Within r2SCAN+rVV10 with HSE06 band edges, Fm-3m MgO(100) on R-3m RbTmS2(0001) (remark: 4f levels left out) is found to have a barrier height for holes going from the film to the substrate of -3.99 eV and a barrier height for electrons going from the substrate to the film of -0.478 eV. Within r2SCAN+rVV10 with HSE06 band edges, Pna21 BeSiN2(010) on Fm-3m PbTe(110) is found to have a barrier height for holes going from the film to the substrate of -2.09 eV and a barrier height for electrons going from the substrate to the film of 4.02 eV. zinc hexafluorostannate (01-12) (R-3) covered by molybdenum disulfide (0001) (P63/mmc) was studied in r2SCAN+rVV10 with HSE06 band edges, where its barrier height for holes going from the film to the substrate equals 5.95 eV and its barrier height for electrons going from the substrate to the film equals 1.07 eV. Within r2SCAN+rVV10 with HSE06 band edges, barium titanate (100) (Amm2) covered by calcium sulfide (100) (Fm-3m) is found to have a barrier height for holes going from the film to the substrate of 1.80 eV and a barrier height for electrons going from the substrate to the film of 1.68 eV. Within r2SCAN+rVV10 with HSE06 band edges, copper germanium selenide (010) (Cc) covered by ceria(110) (Fm-3m) is found to have a barrier height for holes going from the film to the substrate of -2.34 eV and a barrier height for electrons going from the substrate to the film of 0.658 eV. Within r2SCAN+rVV10 with HSE06 band edges, titanium dioxide (112) (I41/amd) covered by strontium tungstate (001) (I41/a) is found to have a barrier height for holes going from the film to the substrate of -0.826 eV and a barrier height for electrons going from the substrate to the film of 1.53 eV. neodymium oxide (01-11) (P-3m1) covered by zinc diphosphide (001) (P43212) was studied in r2SCAN+rVV10 with HSE06 band edges (remark: 4f levels left out), where its barrier height for holes going from the film to the substrate equals 1.69 eV and its barrier height for electrons going from the substrate to the film equals -1.45 eV. Within r2SCAN+rVV10 with HSE06 band edges, potassium manganese fluoride (111) (Pm-3m) covered by potassium antimonide (0001) (P63/mmc) is found to have a barrier height for holes going from the film to the substrate of 2.46 eV and a barrier height for electrons going from the substrate to the film of -1.74 eV. Within r2SCAN+rVV10 with HSE06 band edges, tungsten disulfide (0001) (P63/mmc) covered by yttrium oxyfluoride (0001) (R-3m) is found to have a barrier height for holes going from the film to the substrate of -2.23 eV and a barrier height for electrons going from the substrate to the film of 2.93 eV. Within r2SCAN+rVV10 with HSE06 band edges, CuBSe2(110) (I-42d) covered by cadmium sulfide (11-20) (P63mc) is found to have a barrier height for holes going from the film to the substrate of -1.13 eV and a barrier height for electrons going from the substrate to the film of -1.29 eV. Within r2SCAN+rVV10 with HSE06 band edges, lanthanum oxide (0001) (P-3m1) covered by BaMg2As2(0001) (P-3m1) is found to have a barrier height for holes going from the film to the substrate of 2.65 eV and a barrier height for electrons going from the substrate to the film of -1.05 eV. Within r2SCAN+rVV10 with HSE06 band edges, F-43m CdSe(110) on F-43m ZnS(110) is found to have a barrier height for holes going from the film to the substrate of 0.556 eV and a barrier height for electrons going from the substrate to the film of -1.46 eV. lanthanum oxide (01-11) (P-3m1) covered by germanium(111) (Fd-3m), coincidence cell 2 was studied in r2SCAN+rVV10 with HSE06 band edges, where its barrier height for holes going from the film to the substrate equals 3.37 eV and its barrier height for electrons going from the substrate to the film equals -1.24 eV. zinc selenide (110) (F-43m) covered by CaSnF6(01-12) (R-3) was studied in r2SCAN+rVV10 with HSE06 band edges, where its barrier height for holes going from the film to the substrate equals -5.49 eV and its barrier height for electrons going from the substrate to the film equals 0.138 eV. germanium(110) (Fd-3m) covered by indium antimonide (110) (F-43m) was studied in r2SCAN+rVV10 with HSE06 band edges, where its barrier height for holes going from the film to the substrate equals -0.398 eV. Experiment gives the interface of Ge with InSb a valence band offset of 0 eV (in size, (110) face, amorphous Ge overlayer, photoemission). Within r2SCAN+rVV10 with HSE06 band edges, magnesium sulfide (100) (Fm-3m) covered by gallium nitride (10-10) (P63mc) is found to have a barrier height for holes going from the film to the substrate of -0.0988 eV and a barrier height for electrons going from the substrate to the film of -0.734 eV. gallium nitride (0001)A (P63mc) covered by lithium phosphate (101) (Pnma) was studied in r2SCAN+rVV10 with HSE06 band edges, where its barrier height for holes going from the film to the substrate equals -2.25 eV and its barrier height for electrons going from the substrate to the film equals 2.51 eV. Within r2SCAN+rVV10 with HSE06 band edges, arsenic trisulfide (010) (P21/c) covered by arsenic telluride (001) (C2/m) is found to have a barrier height for holes going from the film to the substrate of 1.39 eV and a barrier height for electrons going from the substrate to the film of -0.654 eV. Si2CN4(100) (Aea2) covered by strontium fluoride (110) (Fm-3m) was studied in r2SCAN+rVV10 with HSE06 band edges, where its barrier height for holes going from the film to the substrate equals -2.57 eV and its barrier height for electrons going from the substrate to the film equals 0.728 eV. Within r2SCAN+rVV10 with HSE06 band edges, SnF3(100) (Fm-3m) covered by potassium chloride (100) (Fm-3m) is found to have a barrier height for holes going from the film to the substrate of -0.0333 eV and a barrier height for electrons going from the substrate to the film of 2.59 eV. calcium magnesium nitride (0001) (P-3m1) covered by gallium antimonide (110) (F-43m) was studied in r2SCAN+rVV10 with HSE06 band edges, where its barrier height for holes going from the film to the substrate equals 0.287 eV and its barrier height for electrons going from the substrate to the film equals -2.41 eV. AlInP2(112) (P-4m2) [zincblende (110)] covered by lanthanum oxide (110) (Ia-3) was studied in r2SCAN+rVV10 with HSE06 band edges, where its barrier height for holes going from the film to the substrate equals -2.24 eV and its barrier height for electrons going from the substrate to the film equals 0.486 eV. Within r2SCAN+rVV10 with HSE06 band edges, carbon(110) (Fd-3m) covered by yttrium fluoride (010) (Pnma) is found to have a barrier height for holes going from the film to the substrate of -3.84 eV. Within r2SCAN+rVV10 with HSE06 band edges, palladium diselenide (001) (Pbca) covered by aluminum arsenide (110) (F-43m) is found to have a barrier height for holes going from the film to the substrate of -0.345 eV and a barrier height for electrons going from the substrate to the film of 0.965 eV.